Q: What does r2SCAN+rVV10 give for C2H8Co3O10S2 [P21/c]?
A: The energy offset ΔE to the next same-spin valence band is 0.16 eV.

Q: What does r2SCAN+U+rVV10 give for KCa2MnCl8 [P2/m]?
A: The energy offset ΔE to the next same-spin valence band is 0.00 eV.

Task: estimate the r2SCAN+rVV10 result for chromium sesquisulfide [R-3m].
Answer: energy offset ΔE to the next same-spin valence band 0.04 eV

Task: estimate the r2SCAN+U result for TlUO3 [Pm-3m].
Answer: energy offset ΔE to the next same-spin valence band 0.88 eV